DFT results

| formula | system | method | remark | result |
|---|---|---|---|---|
| reaction Rh(MeCp)* → Rh* + (MeCp)* on Rh(100) | - | r2SCAN+rVV10//rev-vdW-DF2 | this method puts whole depositions too far uphill; a ligand is bound by another atom than usual; an adsorbate's ring lies on the surface, and has nearly left its metal | reaction energy with each species adsorbed separately -0.11 eV |
| [Pt(NH2OH)(OH)(H2O)2]+ in aqueous media | square planar, singlet, ligand bound by 1 amine N, protonated at O on N; ligand, in any protonation state: hydroxylamine | ωB97M-V/SMD//B3LYP-D4 with no outer waters | - | Pt charge in Knizia's intrinsic atomic orbital scheme 0.85 e; NH2OH ligand group charge from intrinsic atomic orbital analysis 0.25 e; average IAO charge per water ligand 0.20 e; IAO fragment charge of the hydroxido ligand -0.50 e; most positive H atomic charge (IAO) 0.451 e |